| Crystal | Space group | Case | Method | Remark | Result |
|---|---|---|---|---|---|
| MgScGaO4 | Imma | F atom occupying an O lattice site, site 8h at 0 0.01 0.25, in the growth that favours it most | r2SCAN with HSE06 band edges | further charges may be stable | defect formation energy ΔHD,q (q = +1, EF = EV) -2.66 eV; defect formation energy ΔHD,q (q = -1, EF = EV) 6.65 eV |
| KGeO(PO4) | Pna21 | K vacancy, site 4a at 0.11 0.19 0, in the growth that favours it most | r2SCAN with HSE06 band edges | further charges may be stable | defect formation energy ΔHD,q (q = 0, EF = EV) 1.06 eV; defect formation energy ΔHD,q (q = -1, EF = EV) 2.86 eV |